DFT results

Al(C2H5)F2 adsorbed on Al-terminated γ-TiAl(110) was studied in RPBE//rev-vdW-DF2 (remark: the same calculation in rev-vdW-DF2 missed its lab check on binding energies), where its harmonic Gibbs free energy of adsorption at 10 Pa and 200 °C equals 0.13 eV, its harmonic Gibbs free energy of adsorption at 10 Pa and 300 °C equals 0.41 eV and its harmonic Gibbs free energy of adsorption at 10 Pa and 400 °C equals 0.69 eV. the reaction H2* → 2 H* on Ir(111) precovered with 2.9 CH2CHCH2 per nm² (1.03 nm² cell) was studied in rev-vdW-DF2 (remark: the saddle is mainly another motion than the bond's breaking), where its length of the breaking H-H bond at the TS equals 0.77 angstrom, its magnitude of the imaginary frequency at the transition state in the rigid-slab approximation equals 377 cm-1, its net adsorbate charge at the transition state from Bader analysis equals 0.01 e and its ZPE correction to the forward barrier equals -0.02 eV. Within r2SCAN+rVV10, Cr(CO)₆ on the 2×1 reconstructed Si(100) surface terminated by one H per dimer atom (molecular adsorption, coverage 0.85 nm⁻²) (remark: not checked against measurements) is found to have an E_slab+ads − E_slab − E_ads,free of -0.40 eV. Within HSE06 on r2SCAN geometries, an O atom (bonded to 1 In, 1 Ga and 1 Zn; 2.96 Å from the defect) at interstitial H (charge -1; as a hydroxyl; nearest metals Zn at 2.5 Å, Ga at 2.5 Å, Zn at 2.5 Å, In at 2.6 Å and In at 2.8 Å) in amorphous 3:1:1 indium-gallium-zinc oxide (remark: such values missed their lab check; a learned potential made the glass; it may ionize in a larger cell; metals trap two of the electrons, and in HSE06 such forms are almost never as stable as charge +1; includes a lasting rearrangement of the glass) is found to have a ¹⁷O quadrupolar coupling constant C_Q of 4.87 MHz. Within HSE06 on r2SCAN geometries, a Zn atom (bonded to 5 O; 3.42 Å from the defect) at interstitial H (charge -1; as H on metal; nearest metals In at 1.9 Å, In at 2.0 Å, Zn at 3.3 Å, Zn at 3.3 Å and Ga at 3.3 Å) in amorphous InGaZnO4 (remark: such values missed their lab check; a learned potential made the glass; usually not the lowest form at this charge) is found to have a ⁶⁷Zn C_Q of 20.4 MHz. Within r2SCAN + defect scattering theory, ditantalum silicide (Ta₂Si) [#140] (remark: not checked against measurements; this defect holds the excess only above a site fraction of about 4e-07 at 400 °C; spin-orbit coupling would change it) is found to have a dilute-limit residual resistivity increase per at.% of excess Ta, off-stoichiometry accommodated by Ta antisites on the Si sublattice of 59.1 μΩ cm. Within r2SCAN+rVV10, polar orthorhombic (Pca21) Hf0.5Zr0.5O2 with Sb on 12.5% of the cation sites and compensating vacancies on 3.12% of the O sites (stress-free, one quasi-random Hf14Zr14Sb4O62 cell, single domain, axis 1 the long one and 3 along the polarization as counted from fluorite) (remark: not checked against measurements; uncertain, as one strain is very soft; functionals disagree widely) is found to have a d33 of -5.2 pm/V. Within r2SCAN+rVV10, a free-standing (001) film of 4 cation layers cut from polar orthorhombic (Pca21) HfO2 (polar axis c, with 2 × (O replaced by 2 F) on each face per 26 Å² cell, faces named by its polarization as cut) (remark: not checked against measurements; the film left that phase as it relaxed, and what it became depends on the search) is found to have a slab excess energy over the bulk crystal and isolated HF and H₂O at 0 K, divided by the combined area of both faces of -1.440 J/m^2, an energy with respect to the bulk monoclinic (P21/c) phase and isolated HF and H₂O molecules at 0 K of -544.0 meV per cation and a vacuum level (VL) offset of the +P face with respect to the −P face of 0.00 eV. A surface Zr atom (bonded to 6 O, and to S of the adsorbate; 1.2 Å below the adsorbate-free surface's top heavy atom) beside reacted PhSH (split into C6H5S (on Zr) and H (on O)) on ZrO₂(-111) (monoclinic, hydroxylated, bridging OH at 4.5 nm⁻²) (θ = 0.75 nm⁻²) was studied in r2SCAN ΔSCF on r2SCAN+rVV10 geometries (remark: its lab check passed, but had no case like this; other products may be lower; less sure for a transition metal in a compound), where its Zr 3d5/2 relative binding energy (substrate line set to zero) equals -0.02 eV, its initial-state Zr 3d5/2 chemical shift referenced to the substrate signal equals 0.10 eV and its Zr 3d5/2 final-state shift vs. the substrate line equals -0.12 eV. Within RPBE//rev-vdW-DF2, the elementary step CH₂OH* → CH₂* + OH* on θ-CuAl₂(001) with Al termination is found to have an activation energy from the adsorbed reactant of 0.53 eV. Within PBE0-D3(BJ)//ωB97X-D3(BJ), fragmentation of the vapor-phase THF complex ZrCl₄(C4H8O) on electron capture into a ZrCl₄⁻ ion and a THF molecule (thf: tetrahydrofuran) (remark: not checked against measurements) is found to have a thermodynamic threshold energy at 0 K of -0.70 eV. Within r2SCAN-D4//ωB97X-D3(BJ), the gas-phase dissociation Ni(CO)3(thf) → Ni(CO)2(thf) + CO (thf: tetrahydrofuran) (remark: not checked against measurements) is found to have a bond dissociation energy at 0 K of 1.34 eV. Within r2SCAN+rVV10, the ligand transfer F* + Sn(acac)2 → acac* + SnF(acac), which hands acac to a top Zr atom (originally bonded to 6 F) on beta-ZrF₄ (-111) (surface area of 1.80 nm² per cell) is found to have a reaction ZPE change, ΔZPE_rxn (separated products minus separated reactants) of 0.00 eV. Within PBEsol, the band of the N-H stretch of hydrogen-bonded NH bonded to two Si (the higher in wavenumber of 2 such; one mode per cell) at the reacting site after the step N-H* + Si(nPr)Cl3 → N-Si(nPr)Cl2* + HCl on NH₂/NH-terminated β-Si₃N₄(0001) (6.0 NH₂ nm⁻², 6.0 NH nm⁻²) (in-plane cell area of 1.5 nm²) (remark: the product may have lower forms) is found to have a d_avg of the bonds involved in the stretching mode of 1.045 angstrom. Within r²SCAN, H in an interstitial position (Hᵢ) in trimolybdenum silicide (Mo₃Si) [#223] (other low-energy H site, coordination shell 3 Mo + 1 Si, distance to nearest ideal Si position 1.75 Å) is found to have a lowest of the three local vibrational mode energies of H (host atoms fixed) of 91 meV, a ħω_2 of H in the frozen host (ω_1 ≤ ω_2 ≤ ω_3) of 179 meV and a highest of the three localised-mode energies of hydrogen (frozen host) of 179 meV. Within HSE06+D3(BJ), near-interface V_O, amorphous HfO₂ on 1L MoS₂ (3.1 Å into the amorphous HfO2 from interface 1, total charge +1, reaction: H in the O vacancy → the vacancy + H on a nearby anion) (remark: one path at one site in one model; the products have a lower arrangement; not checked against measurements) is found to have a backward barrier of 0.47 eV and a reaction energy ΔE_r (E_FS − E_IS) of 1.96 eV. CCHCHC* → 2 CHC* on N/Ti-terminated TiN(100) was studied in harmonic transition-state theory on RPBE//rev-vdW-DF2 (remark: a much lower path may exist), where its lg(k_fwd/s⁻¹) at 200 °C equals 1.3, its lg(k_fwd/s⁻¹) at 300 °C equals 3.9, its lg(k_fwd/s⁻¹) at 400 °C equals 5.7 and its log₁₀(k_−1/s⁻¹), reverse step, per site with θ = 1 for each reacting adsorbate, T = 300 °C equals 1.3. Within ωB97M-V/SMD//B3LYP-D4, the fourth transition state in the aqueous cleavage of the Si-N bond of Si(NH2)2(OH)-NHSiH3 (a cluster model of silicon nitride) by two HF (3 further explicit waters, etchant at 1 mol/L, its parts already together, associative path; at this point: H transfer) is found to have a Wiberg bond order between the central Si and the leaving N of 0.52, an intrinsic atomic orbital partial charge on the central silicon atom of 1.85 e and a partial charge on the leaving nitrogen from intrinsic atomic orbital analysis of -1.03 e. the bond-breaking step that turns adsorbed AlH₃I into adsorbed AlH₂I plus hydrogen adatom on Al/Sc-terminated Al₃Sc(111) was studied in RPBE//rev-vdW-DF2 (remark: a pose with a barely broken bond is lower; the saddle has no imaginary mode on a rigid slab), where its activation energy from the adsorbed reactant equals 0.00 eV. barium-doped HfO₂, antipolar orthorhombic phase (Pbca), 3.12% of cation sites doped, 1.56% of oxygen sites vacant as compensation (lattice-matched to the polar phase's (111) plane under -2% biaxial strain, own minimum-energy orientation, cation disorder from a single Hf₃₁BaO₆₃ SQS) was studied in PBEsol (remark: not checked against measurements), where its total energy relative to the ferroelectric orthorhombic (Pca2_1) film equals -28.3 meV per formula unit. An O atom (in ClMoO2; bonded to Mo, and to Rh of the surface; one of 2 alike) of the adsorbed product of the step MoO2Cl2 → MoO2Cl* + Cl* on pristine rhodium (111) substrate (θ = 1.01 nm⁻²) was studied in r2SCAN ΔSCF on r2SCAN+rVV10 geometries (remark: its lab check passed, but had no case like this; the product may have lower forms), where its BE(O 1s) relative to the Fermi edge with single-line experimental calibration equals 529.90 eV. rutile TiO2 with 2 Y for Ti and 1 O vacancy in 8 formula units (lowest arrangement found, stress-free, space group Imm2, the ideal rutile cell's axes a ≤ b) was studied in r2SCAN+rVV10 (remark: not checked against measurements; undoped rutile TiO2 comes out much too soft; includes local shifts around the defects), where its mean Ti polar displacement along the a axis equals 0.082 angstrom, its mean Ti polar displacement along the b axis equals 0.082 angstrom, its average Ti polar off-centering along c equals 0.000 angstrom and its ionic polarization calculated from formal charges equals 10.5 μC/cm². Zr on the Al site (ZrAl) in gallium aluminum nitride GaAl₇N₈ [#8] (ordered compound, not a random alloy, Wyckoff site 4b, 4 × N at d_avg = 1.89 Å) was studied in HSE06 (remark: a lower state may be missing; a further charge may be stable; this method missed its lab check), where its highest stable charge state equals 1 e. Within ωB97M-V//r2SCAN+rVV10, the reaction O-H* + MoO2Cl2 → O-MoO2Cl* + HCl at a full inhibitor layer of pivalic acid (bound by tBuCOOH + OH* → C5H9O2* + H2O; 2.8 per nm²), less one molecule per cell, on amorphous SiO₂ with 4.1 OH/nm² (A = 1.45 nm² per cell) (remark: not checked against measurements; one patch of a glass that a learned potential made; the slab has a lower form) is found to have an apparent barrier (transition state vs. separated reactants) of 0.04 eV, an energy barrier with respect to the adsorbed state of 0.75 eV, a reaction energy to the adsorbed products, relative to the separated reactants of -0.31 eV and an overall reaction energy, separated reactants to separated products of -0.23 eV.